Computed values

formula & space group & functional & remark & ω$_{max}$(Γ) [cm⁻¹] \\
\hline
CaCu$_2$As$_2$ & P4/nmm, #129 & PBEsol & without LO-TO splitting & 254 \\
MgRuCoSi & F$\bar{4}$3m, #216 & PBEsol & without LO-TO splitting & 380 \\
BaLaNO & R3m & MACE-MPA-0 (machine-learned potential) & without LO-TO splitting & 413 \\
Ta$_4$Mo$_3$ & R3m, #160 & EAM (force field) & without LO-TO splitting & 216 \\
MnFe2Co3 & P4/mmm & PBEsol & without LO-TO splitting & 304 \\
Pd$_3$AuSn$_2$Sb$_6$ & R$\bar{3}$, #148 & PBEsol & without LO-TO splitting & 194 \\
Nb$_5$C$_2$ & C2/c, #15 & PBEsol & without LO-TO splitting & 675 \\
Mo$_6$Ag & Fmmm, #69 & PBEsol & without LO-TO splitting & 263 \\
InSnCrF$_6$ & P3, #143 & r²SCAN+rVV10 & doubtful; without LO-TO splitting & 550 \\
Pb3S2Se & C2/c & PET-MAD-S 1.6 (machine-learned potential) & without LO-TO splitting & 209 \\
Ti$_5$Co$_7$ & P$\bar{3}$m1, #164 & MACE-MPA-0 (machine-learned potential) & without LO-TO splitting & 346 \\
NbAu$_4$Ag & P4/mmm, #123 & PBEsol & without LO-TO splitting & 207 \\